Simulation summary

crystal, space group, system, theory, result
LaNiCu2, P-1, "(001) surface, 18.0 Å film", AM05, mean density of states in a window of roughly ±0.2 eV centred on EF 0.627 states/eV per atom
L12 Co3Pd, -, -, AM05, mean density of states in a window of roughly ±0.2 eV centred on EF 1.174 states/eV per atom; avg. Fermi velocity vF 2.851 10⁵ m/s; spin polarization around the Fermi energy -75.87 %; highest spin moment of any atom 1.751 μB
V2Ru3Ge2, R3m, "(11-20) surface, 10.4 Å film", r²SCAN, mean density of states in a window of roughly ±0.2 eV centred on EF 0.481 states/eV per atom
Ta3Mo2Rh, #65, -, PBEsol, mean density of states in a window of roughly ±0.2 eV centred on EF 0.449 states/eV per atom; G_Hill 108.7 GPa; Hill Young's modulus EH 285.2 GPa; VRH Poisson's ratio 0.312; isotropic aggregate VP 5.249 km/s; shear sound speed (polycrystalline) 2.744 km/s
Ti3VC2P2(11-20) surface, #156, 6.2 Å film, PBEsol, mean density of states in a window of roughly ±0.2 eV centred on EF 0.524 states/eV per atom
Sr2Ni2Sn2N, C2/m, "(010) surface, 6.2 Å film", r2SCAN+rVV10, mean density of states in a window of roughly ±0.2 eV centred on EF 0.521 states/eV per atom
L12 AgCu3, #221, -, PBEsol, mean density of states in a window of roughly ±0.2 eV centred on EF 0.308 states/eV per atom
CaYZn4(100) surface, #71, 4.4 Å film, r2SCAN+SOC, mean density of states in a window of roughly ±0.2 eV centred on EF 0.915 states/eV per atom
Zr2Ni2Ag, #127, -, r²SCAN, mean density of states in a window of roughly ±0.2 eV centred on EF 0.729 states/eV per atom
La2Sc3(11-20) surface, #166, 6.8 Å film, r²SCAN, mean density of states in a window of roughly ±0.2 eV centred on EF 1.461 states/eV per atom
Ag6Al, R-3, "(11-20) surface, 7.6 Å film", HSE06, mean density of states in a window of roughly ±0.2 eV centred on EF 0.295 states/eV per atom
LaCuNiGe2, #129, -, r2SCAN+rVV10, mean density of states in a window of roughly ±0.2 eV centred on EF 0.400 states/eV per atom